amorphous InGaZnO4, Ga atom (neighbours O at 1.88, 1.90, 1.96 and 2.00 Å; H at 1.68 Å; nearest metal In at 2.95 Å; 1.68 Å from the defect) at an O vacancy holding two H (charge +2; as one H on metal and a hydroxyl; the missing O was bonded to 2 In, 1 Ga and 1 Zn; nearest metals Ga at 2.0 Å, In at 2.2 Å, Zn at 2.5 Å, In at 2.5 Å and Zn at 3.2 Å); r2SCAN (remark: such values missed their lab check; a learned potential made the glass); gallium-71 quadrupolar coupling C_Q -8.9 MHz; η (EFG) 0.68